Calculated properties

DFT (r2SCAN) predicts that Hf2Ni (space group C2/m) has an absorption of a small sphere in water (400 to 700 nm) of 15 μm²/μm³ and an absorption of a small sphere in water (700 to 1350 nm) of 4.2 μm²/μm³.

DFT (r2SCAN) gives Zr2MnIr (space group P4/mmm) an absorption of a small sphere in water (400 to 700 nm) of 16 μm²/μm³ and an absorption of a small sphere in water (700 to 1350 nm) of 5.2 μm²/μm³.

DFT (r2SCAN) predicts that Y2Ni6B (space group R-3m) has an absorption of a small sphere in water (400 to 700 nm) of 14 μm²/μm³ and an absorption of a small sphere in water (700 to 1350 nm) of 4.4 μm²/μm³.

DFT (r2SCAN) predicts that CaCoIr (space group Imma) has an absorption of a small sphere in water (400 to 700 nm) of 16 μm²/μm³ and an absorption of a small sphere in water (700 to 1350 nm) of 4.9 μm²/μm³.

DFT (r2SCAN) gives Mg2Rh2Ge (space group Immm) an absorption of a small sphere in water (400 to 700 nm) of 22 μm²/μm³ and an absorption of a small sphere in water (700 to 1350 nm) of 7.9 μm²/μm³.

DFT (r2SCAN) predicts that Co2La2Cl (space group P-6m2) has an absorption of a small sphere in water (400 to 700 nm) of 15 μm²/μm³ and an absorption of a small sphere in water (700 to 1350 nm) of 6.9 μm²/μm³.

DFT (r2SCAN) predicts that CuFe4Ta (space group F-43m) has an absorption of a small sphere in water (400 to 700 nm) of 13 μm²/μm³ and an absorption of a small sphere in water (700 to 1350 nm) of 3.8 μm²/μm³.

r²SCAN+rVV10 gives Sc4NIBr4 (space group C2/m) an absorption of a small sphere in water (400 to 700 nm) of 20 μm²/μm³ and an absorption of a small sphere in water (700 to 1350 nm) of 9.8 μm²/μm³.

DFT (r2SCAN) predicts that Pd2NiCa2 (space group Immm) has an absorption of a small sphere in water (400 to 700 nm) of 20 μm²/μm³ and an absorption of a small sphere in water (700 to 1350 nm) of 6.4 μm²/μm³.

DFT (r2SCAN) gives ZnAuSc4C2 (space group P-6m2) an absorption of a small sphere in water (400 to 700 nm) of 17 μm²/μm³ and an absorption of a small sphere in water (700 to 1350 nm) of 8.1 μm²/μm³.

DFT (r2SCAN) predicts that InCuO3 (space group R3m) has an absorption of a small sphere in water (400 to 700 nm) of 22 μm²/μm³ and an absorption of a small sphere in water (700 to 1350 nm) of 6.9 μm²/μm³.

DFT (r2SCAN) gives MoZn (space group P21/m) an absorption of a small sphere in water (400 to 700 nm) of 9.9 μm²/μm³ and an absorption of a small sphere in water (700 to 1350 nm) of 4.4 μm²/μm³.

DFT (r2SCAN) predicts that AuRhRu2La6 (space group R3) has an absorption of a small sphere in water (400 to 700 nm) of 15 μm²/μm³ and an absorption of a small sphere in water (700 to 1350 nm) of 5.0 μm²/μm³.

DFT (r2SCAN) gives Au2LaGe2 (space group P4/nmm) an absorption of a small sphere in water (400 to 700 nm) of 15 μm²/μm³ and an absorption of a small sphere in water (700 to 1350 nm) of 6.4 μm²/μm³.

r²SCAN+rVV10 predicts that GaLa4TeS2 (space group P2/m) has an absorption of a small sphere in water (400 to 700 nm) of 25 μm²/μm³ and an absorption of a small sphere in water (700 to 1350 nm) of 12 μm²/μm³.

DFT (r2SCAN) predicts that Ir3Ni (space group P4/mmm) has an absorption of a small sphere in water (400 to 700 nm) of 8.0 μm²/μm³ and an absorption of a small sphere in water (700 to 1350 nm) of 1.9 μm²/μm³.